Computed values

CaPt2 (P6_3/mmc), tin dissolved at low concentration by r2SCAN (remark: it replaces Pt) -> enthalpy of solution at saturation 0.36 eV, volume difference relative to the pure host 7.2 Å³ per solute atom
La3HfBi5 (P63/mcm), dilute In solute by r2SCAN+rVV10 (remark: it replaces Bi) -> enthalpy of solution at saturation 0.67 eV, volume difference relative to the pure host -2.6 Å³ per solute atom
Ni3Sn4 (C2/m), iron dissolved at low concentration by r2SCAN (remark: it replaces Ni) -> enthalpy of solution at saturation 0.58 eV, volume difference relative to the pure host 4.1 Å³ per solute atom, magnetic moment of the solute atom 2.6 μB
Ga2O6Ti7 (C2/m), silicon dissolved at low concentration by r2SCAN (remark: it replaces Ga) -> enthalpy of solution at saturation 0.01 eV, volume difference relative to the pure host -2.2 Å³ per solute atom
NbPd2 (Immm), selenium dissolved at low concentration by r2SCAN (remark: it replaces Pd) -> enthalpy of solution at saturation 1.74 eV, volume difference relative to the pure host 2.8 Å³ per solute atom
WC-type NNb, indium dissolved at low concentration by r2SCAN (remark: it replaces Nb) -> enthalpy of solution at saturation 3.56 eV, volume difference relative to the pure host 4.0 Å³ per solute atom
Ge2V (P6_222), niobium dissolved at low concentration by r2SCAN (remark: it replaces V) -> enthalpy of solution at saturation -0.12 eV, volume difference relative to the pure host 6.0 Å³ per solute atom
As2LaRu2 (I4/mmm), manganese dissolved at low concentration by r2SCAN (remark: it replaces Ru) -> enthalpy of solution at saturation 0.91 eV, volume difference relative to the pure host -1.2 Å³ per solute atom, magnetic moment of the solute atom 3.3 μB
Pt2Si (I4/mmm), dilute B substituting for Si by r2SCAN -> enthalpy of solution at saturation 0.44 eV, volume difference relative to the pure host -7.3 Å³ per solute atom
CaPdSi (P2_1/c), phosphorus dissolved at low concentration by r2SCAN (remark: it replaces Si) -> enthalpy of solution at saturation 1.06 eV, volume difference relative to the pure host 0.6 Å³ per solute atom
LaMnSi2 (Cmcm), molybdenum dissolved at low concentration by r2SCAN (remark: it replaces Mn) -> enthalpy of solution at saturation 0.57 eV, volume difference relative to the pure host 1.2 Å³ per solute atom, magnetic moment of the solute atom 0.3 μB
ordered TiGe0.75Si0.25 (P2_1/m), barium dissolved at low concentration by r2SCAN (remark: it replaces Ti) -> enthalpy of solution at saturation 5.83 eV, volume difference relative to the pure host 28.2 Å³ per solute atom
Cu2HgSnS4 (I-42m), dilute As solute by r2SCAN (remark: it replaces S) -> enthalpy of solution at saturation 0.63 eV, volume difference relative to the pure host 5.5 Å³ per solute atom
W2C (P-31m), dilute Au solute by r2SCAN (remark: it replaces W) -> enthalpy of solution at saturation 2.61 eV, volume difference relative to the pure host 4.1 Å³ per solute atom
Cu3Mg2Si (P6_3/mmc), tin dissolved at low concentration by r2SCAN (remark: it replaces Si) -> enthalpy of solution at saturation 0.27 eV, volume difference relative to the pure host 12.2 Å³ per solute atom
rock-salt NTi, dilute Zr substituting for Ti by r2SCAN -> enthalpy of solution at saturation 0.57 eV, volume difference relative to the pure host 5.8 Å³ per solute atom
Ir2Si2Sm (I4/mmm), arsenic dissolved at low concentration by r2SCAN (remark: it replaces Si) -> enthalpy of solution at saturation 0.88 eV, volume difference relative to the pure host 1.7 Å³ per solute atom
Ni3Rh3S8 (R-3m), vanadium dissolved at low concentration by r2SCAN (remark: it replaces Ni) -> enthalpy of solution at saturation -0.07 eV, volume difference relative to the pure host -0.7 Å³ per solute atom, magnetic moment of the solute atom 0.3 μB
Ti4GeSi7 (P-1), dilute As solute by r2SCAN (remark: it replaces Ge) -> enthalpy of solution at saturation 0.76 eV, volume difference relative to the pure host 0.4 Å³ per solute atom
YMgAg (P-62m), dilute Cu solute by r2SCAN (remark: it replaces Ag) -> enthalpy of solution at saturation 0.01 eV, volume difference relative to the pure host -6.4 Å³ per solute atom
orthorhombic B4Fe, chromium dissolved at low concentration by r2SCAN (remark: it replaces Fe) -> enthalpy of solution at saturation -0.10 eV, volume difference relative to the pure host 1.9 Å³ per solute atom, magnetic moment of the solute atom 0.7 μB
GaTi3N2 (P63/mmc), dilute Se solute by r2SCAN (remark: it replaces Ga) -> enthalpy of solution at saturation 1.16 eV, volume difference relative to the pure host -2.2 Å³ per solute atom
delta-AuSn (P63/mmc), dilute Si solute by r2SCAN (remark: it replaces Sn) -> enthalpy of solution at saturation 0.67 eV, volume difference relative to the pure host -9.6 Å³ per solute atom
CrB-type BV, copper dissolved at low concentration by r2SCAN (remark: it replaces V) -> enthalpy of solution at saturation 2.12 eV, volume difference relative to the pure host 0.3 Å³ per solute atom